DFT results

We ran r²SCAN+rVV10 on AuScSnTe₃ [No. 63] and found that its average Bader charge of Au is -0.54 e, its average Bader charge of Sc is 1.67 e, its average Bader charge of Sn is 0.75 e and its average Bader charge of Te is -0.63 e.
We ran DFT-r2SCAN on Y2Ni3Zn [Fmmm] and found that its yttrium 4d occupation number per atom is 2.2, its occupied Y 4d band centre relative to EF is -2.38 eV, its nickel 3d occupation number per atom is 8.9, its occupied Ni 3d band centre relative to EF is -1.89 eV, its zinc 3d occupation number per atom is 9.9 and its occupied Zn 3d band centre relative to EF is -7.54 eV.
When FeRhAs₆ [No. 12] is calculated with DFT-r2SCAN, the bulk modulus B is 115 GPa.
We ran DFT-r2SCAN on Nb₅Se₂S₂ [No. 12] and found that its electric field gradient Vzz at Se is 5.51 ×10²¹ V/m², its Se quadrupolar asymmetry parameter ηQ is 0.74, its electric field gradient Vzz at S is 1.46 ×10²¹ V/m², its S quadrupolar asymmetry parameter ηQ is 0.29, its absolute value of eQV_zz/h at the sulfur nucleus is 2.45 MHz and its highest S NQR frequency is 1.24 MHz.
When SbHSF₁₀ [No. 14] is calculated with r²SCAN+rVV10, the average Bader charge of Sb is 3.40 e, the average Bader charge of H is 0.76 e, the average Bader charge of S is 2.87 e and the average Bader charge of F is -0.70 e.
We ran r²SCAN+rVV10 shifted to the HSE06 gap on Cs2K5O2Br3 [I4/mmm] and found that its refractive index at 589 nm (E ⊥ c) is 1.68 and its index of refraction for c-polarized light (589 nm) is 1.78.
When MgSnTe₂ [No. 166] is calculated with r²SCAN+rVV10, the bulk modulus divided by modulus of rigidity is 1.84, the longitudinal sound velocity is 3.85 km/s, the transverse acoustic velocity is 2.16 km/s, the average acoustic velocity is 2.41 km/s, the Debye temperature θD is 233 K and the glass limit of κ_lat is 0.48 W m-1 K-1.
We ran DFT-r2SCAN on SrMnCoP₂ [No. 119] and found that its manganese 3d occupation number per atom is 5.7, its occupied Mn 3d band centre relative to EF is -3.35 eV, its cobalt 3d occupation number per atom is 7.9, its occupied Co 3d band centre relative to EF is -2.46 eV, its phosphorus 3p occupation number per atom is 4.2 and its occupied P 3p band centre relative to EF is -4.08 eV.